Simulation summary

Crystal & Symmetry & Method & Formation enthalpy [eV per atom] \\
\hline
hexagonal Al$_{3}$NiTa$_{2}$ & P6$_{3}$/mmc & LDA & -0.5 \\